{"formula": "W3MoO12", "sg": "I4mm", "case": "at 6 GPa", "xc": "DFT-PBEsol", "remark": "doubtful", "hole effective mass mh* harmonically averaged over directions [mₑ]": 1.623}
{"formula": "Rb3TlNa2Li2Te4", "sg": "Fmm2, orthorhombic", "xc": "DFT-PBEsol", "hole effective mass mh* harmonically averaged over directions [mₑ]": 0.852}
{"formula": "indium monosulfide", "sg": "P6_3/mmc, hexagonal", "case": "at 2 GPa", "xc": "TASK", "hole effective mass mh* harmonically averaged over directions [mₑ]": 0.407}
{"formula": "Al4B3P3As4", "sg": "R3m, rhombohedral", "case": "+1.5% uniaxial strain along [0001], other dimensions held", "xc": "DFT-r2SCAN", "hole effective mass mh* harmonically averaged over directions [mₑ]": 0.294, "strain-induced change in total energy [meV atom⁻¹]": 3.005, "uniaxial stress (tension positive) [GPa]": 3.552}
{"formula": "Mg2Sn2PAs3", "sg": "Cc, monoclinic", "xc": "AK13", "hole effective mass mh* harmonically averaged over directions [mₑ]": 0.475}
{"formula": "In4Ga2Se5S", "sg": "P3m1, trigonal", "xc": "r2SCAN+D3(BJ)", "hole effective mass mh* harmonically averaged over directions [mₑ]": 0.262}
{"formula": "carbon disulfide", "sg": "P4_2/mnm, tetragonal", "case": "at 4 GPa", "xc": "HLE16", "remark": "doubtful", "hole effective mass mh* harmonically averaged over directions [mₑ]": 0.968}
{"formula": "BaAl2ZrO6", "sg": "R32, rhombohedral", "xc": "DFT-PBEsol", "hole effective mass mh* harmonically averaged over directions [mₑ]": 1.028}
{"formula": "ZnIn4P4Se", "sg": "R3m", "case": "+0.8% biaxial strain in the (0001) plane", "xc": "DFT (LDA)", "hole effective mass mh* harmonically averaged over directions [mₑ]": 0.123}
{"formula": "Zr2SnS2Se4", "sg": "P3m1", "xc": "rVV10", "remark": "doubtful: the gap is so narrow that the bands may be inverted", "hole effective mass mh* harmonically averaged over directions [mₑ]": 0.288}
{"formula": "MgCu2SiSSe3", "sg": "P1, triclinic", "case": "P1 order with 50% unlike pairs", "xc": "DFT-r2SCAN", "hole effective mass mh* harmonically averaged over directions [mₑ]": 0.503, "energy per atom referenced to the Cm-ordered phase with 67% unlike pairs [meV atom⁻¹]": 15.59}
{"formula": "CrGaSe3", "sg": "P2_1/m, monoclinic", "case": "spins ferromagnetic", "xc": "r2SCAN+rVV10", "hole effective mass mh* harmonically averaged over directions [mₑ]": 0.593, "maximum local spin moment [Bohr magnetons]": 3.140}